| Crystal | Method | Remark | h_K above the outer atomic plane (q = 0) [Å] | Bader charge on K (q = 0) [e] | net magnetic moment from spin at q = -1 [μB] | d(K–S) to the nearest neighbour at q = -1 [Å] | h_K above the outer atomic plane (q = -1) [Å] | Bader charge on K (q = -1) [e] |
|---|---|---|---|---|---|---|---|---|
| adsorbed K atom (K_ad) on free-standing monolayer 1T-PtS₂ | HSE06 | such sites, shapes and spins missed their lab check | 2.32 | 0.90 | 0.0 | 3.00 | 2.09 | 0.86 |